Computed values

ordered Hf$_{0.75}$Zr$_{0.25}$SSe (P3m1), 2D sheet, 1 layer | PET-MAD-S 1.6 (machine-learned potential) (remark: doubtful: it includes the strain energy of another functional's geometry) | energy of formation -1.7 eV per atom
LaNi2Ge2 (I4/mmm), (100) surface, 8.3 Å film | PBEsol | work function 4.0 eV
Co$_3$Pt$_3$Fe$_2$ (P-4m2), neutral iron-on-cobalt antisite defect (next to 4 Co, 4 Fe and 4 Pt), 32-atom cell | PBE | mean outward shift of the defect site's first shell of neighbours 0.017 Å | largest shift of a host atom 0.046 Å
AlSc$_2$ (P6$_3$/mmc), (11-20) face, 4.9 Å film | PBE | work function 3.4 eV
bcc Fe, (110) face, 17.7 Å film | r2SCAN | surface energy 2.5 J/m² [measured: Fe (Im-3m): mean surface energy = 2.1 J/m² (generally measured just below the melting point)]
VFeSi$_2$ (P2$_1$), (100) face, 9.1 Å film | PET-OMat-S (machine-learned potential) | surface energy 2.2 J/m²
rock-salt AgCl (Fm-3m), (001) face, 11.2 Å film | PBE+D3 | ionization potential 5.6 eV [measured: AgCl (Fm-3m): ionisation energy = 6 eV (photoemission threshold)]
ordered Ge$_{0.8}$Si$_{0.2}$ (I-4m2), neutral germanium-site vacancy (site 1 of 5), 50-atom cell | GFN1-xTB (tight binding) | theoretical gap between filled and empty levels 0.000 eV
MoW$_2$Nb$_3$ (P3m1) | MACE-MPA-0 (machine-learned potential) | elastic constant C44 111.8 GPa | Poisson's ratio (Hill average) 0.365 | longitudinal speed of sound in a polycrystal 5.574 km/s | transverse speed of sound in a polycrystal 2.569 km/s | elastic Debye temperature 335.5 K
wurtzite GaP, (10-10) face, 10.1 Å film | PBE | mean distance to the nearest neighbour 2.338 Å | distance between the film's outermost nuclei 8.282 Å | shortest distance between two atoms 2.272 Å
Cu$_2$InSb (P-6m2) | PET-OMat-S (machine-learned potential) | bulk modulus 81 GPa
CuNbZrLi (Pmm2), (010) face, 6.5 Å film | PBE | density of states within about 0.2 eV of the Fermi level 1.032 states/eV per atom
rutile GeO$_2$ (P4$_2$/mnm), (100) face, 8.9 Å film | HSE06@PBE | electron affinity 5.9 eV
CuO (P4$_2$/mmc), (101) face, 7.7 Å film | PW91 | density of states within about 0.2 eV of the Fermi level 0.719 states/eV per atom
CoSi$_2$ (R-3m), gold substituting for cobalt, under -1% of biaxial strain in the (111) plane, 1 in 8 | SCAN (remark: doubtful: it includes the strain energy of another functional's geometry) | substitution energy 1.5 eV
ordered Sn$_{0.75}$Si$_{0.25}$O$_2$ (C2/m) | PBE0@PBE | theoretical widest gap near the Fermi level 3.496 eV | theoretical gap between filled and empty levels 3.496 eV